Calculated properties

GaGe4La4Sn (space group P4/m) by PET-OMat-S (machine-learned potential) (remark: without LO-TO splitting) → highest zone-center phonon frequency 196 cm⁻¹